Calculated properties

gaseous isopropoxodimethylgallium (GaMe2(OiPr)), Ga atom (bonded to O and 2 C), molecule in isolation by r2SCAN+rVV10 => bond length Ga-O 1.79 Å, shortest bond length Ga-C 1.94 Å, longest bond length Ga-C 1.95 Å
GaAs(110) fully covered with Ga-OH and As-H groups (one OH per top Ga, one H per top As), surface Ga atom (bonded to O and 3 As; 1.4 Å below the surface's top heavy atom; one of 6 alike) by r2SCAN+rVV10 (remark: the surface is metastable, as it has a lower form) => bond length Ga-O 1.82 Å, shortest bond length Ga-As 2.44 Å, longest bond length Ga-As 2.45 Å